Task: estimate the r2SCAN+U result for Sr2CrO3Cl [P4/nmm].
Answer: Cr–O nearest-neighbor distance 1.88 Å, Sr–O nearest-neighbor distance 2.44 Å and Cr–Cl nearest-neighbor distance 2.95 Å

Task: estimate the r2SCAN result for Ca6Ga2N [Fm-3m].
Answer: Ca–N nearest-neighbor distance 2.35 Å and Ca–Ga nearest-neighbor distance 3.48 Å

Q: What does r2SCAN give for Ca2RhF8 [C2/m]?
A: The Rh–F nearest-neighbor distance is 1.87 Å and the Ca–F nearest-neighbor distance is 2.23 Å.

Task: estimate the r2SCAN result for Li3NdEr2Se6 [C2/m].
Answer: Li–Se nearest-neighbor distance 2.77 Å, Er–Se nearest-neighbor distance 2.84 Å and Nd–Se nearest-neighbor distance 2.93 Å